First-principles data

r2SCAN molecular dynamics run on F-terminated Si(100)-(2×1) (one F per dimer atom), recoil ejection of F from the surface, kick 50° from the outward normal at a random open azimuth to the F atom, which has 1 F-Si bond to the surface and is outermost, 1.18 nm² cell at 0 K (remark: this method missed its lab check on differences between elements' cohesive energies; from the kinematics of one elastic head-on hit from behind, so not a sputtering threshold) finished: incident He ion energy Ei at which T_max reaches the recoil threshold = 15.2 eV, incident Ne ion energy Ei at which T_max reaches the recoil threshold = 8.76 eV, incident Ar ion energy Ei at which T_max reaches the recoil threshold = 10.0 eV, incident Kr ion energy Ei at which T_max reaches the recoil threshold = 14.5 eV, incident Xe ion energy Ei at which T_max reaches the recoil threshold = 19.8 eV, minimum incident electron energy to transfer the threshold recoil energy = 70.8 keV
r2SCAN molecular dynamics run on Mo(110), with half a layer of O in threefold hollows (2×1), recoil ejection of Mo from the surface, kick along the outward normal to the Mo atom, which has 10 Mo-Mo and 1 Mo-O bonds to the surface and lies 1.20 Å below the highest atom, 1.12 nm² cell at 0 K (remark: this method missed its lab check on differences between elements' cohesive energies; it probably has to squeeze past another atom; from the kinematics of one elastic head-on hit from behind, so not a sputtering threshold) finished: incident He ion energy Ei at which T_max reaches the recoil threshold = 58.6 eV, incident Ne ion energy Ei at which T_max reaches the recoil threshold = 15.7 eV, incident Ar ion energy Ei at which T_max reaches the recoil threshold = 10.8 eV, incident Kr ion energy Ei at which T_max reaches the recoil threshold = 9.05 eV, incident Xe ion energy Ei at which T_max reaches the recoil threshold = 9.23 eV, minimum incident electron energy to transfer the threshold recoil energy = 304 keV